Q: What does r2SCAN-D4/SMD//B3LYP-D4 give for the aqueous cleavage of the Si-N bond of Si(NH2)2F-NHSiH3 (a cluster model of silicon nitride) by water (no further explicit waters, etchant at 1 mol/L, associative path) (remark: this method missed its lab check; the change with temperature is unreliable; probably overstates the barrier, as another protonated group would leave first; ωB97M-V's Si-N barriers are far below those from measured etch rates)?
A: The decadic logarithm of the Eyring–Polanyi rate per bond in s⁻¹ at 80 °C in neat water is -2.5 and the decadic logarithm of the Eyring–Polanyi rate per bond in s⁻¹ at 160 °C in neat water is 0.3.

Q: What does ωB97M-V/C-PCM//B3LYP-D4 give for the aqueous cleavage of the Ge-O bond of GeH3-OH by H3PO4 (3 further explicit waters, etchant at 1 mol/L, associative path) (remark: this method missed its lab check; the change with temperature is unreliable)?
A: The per-bond log10 TST rate (rate in s⁻¹) for 1 M etchant at T = 80 °C is 2.1 and the per-bond log10 TST rate (rate in s⁻¹) for 1 M etchant at T = 160 °C is 2.4.